Crystal & Space group & Case & Functional & Surface energy [J/m²] \\
\hline
CuMg2AlTe4 & I-4 & (110) facet & r²SCAN & 0.60 \\
Co2NiGa4 & I4/mmm & (112) facet & r²SCAN & 1.54 \\